Simulation summary

Crystal & Space group & System & Method & Remark & Electron affinity [eV] \\
\hline
WSSe & - & two-dimensional structure & r2SCAN & doubtful & 4.02 \\
(11$\bar{2}$0)-oriented InGaNAs surface & #156 & 3.7 Å thick film & optB86b-vdW & - & 3.73 \\
Mg2SSe & R3m & (11-20) surface, 18.2 Å film & PW91 & - & 3.27 \\
(11$\bar{2}$0)-oriented Ga$_{3}$AsSb$_{2}$ surface & #156 & 4.3 Å thick film & PBE & - & 3.87 \\